At the r2SCAN molecular dynamics level, the recoil ejection of SiHCl from the surface of (100)-oriented Si (2×1 reconstruction, starting termination of one H per dimer atom, subsequent HCl uptake of 2.5 nm⁻²) (kick along the outward normal to the group SiHCl as a whole, which has 2 Si-Si bonds to the surface and whose Si lies 3.12 Å below the highest atom, 1.18 nm² cell at 0 K) (remark: not checked against measurements) shows an estimated outward kinetic energy Ek retained by SiHCl after ejection by a recoil of 7.115 eV of 0.33 eV, an estimated outward kinetic energy Ek retained by SiHCl after ejection by a recoil of 7.479 eV of 0.75 eV and an estimated outward kinetic energy Ek retained by SiHCl after ejection by a recoil of 8.461 eV of 1.67 eV.